crystal; space group; system; functional; remark; E(α = 1 μm⁻¹) [eV]
CsGa2SbTe2; P-4m2; -; r2SCAN+rVV10 with independent particles and HSE06's gap, where absorption reaches 1 per μm; -; 1.12
γ-GeTe; -; -; r2SCAN+rVV10 with independent particles and HSE06's gap, where absorption reaches 1 per μm; by direct transitions alone, 0.09 eV above the indirect gap; 0.67
Cr2O4F; P4/n, no. 85; gap: HSE06, wavelength: 193, thickness: 500; r2SCAN with independent particles and HSE06's gap, where absorption reaches 1 per μm; -; 2.80
Al6(C3H8N6)F20·2H2O; P1; gap: HSE06, wavelength: 200, thickness: 500; r2SCAN+rVV10 with independent particles and HSE06's gap, where absorption reaches 1 per μm; -; 5.92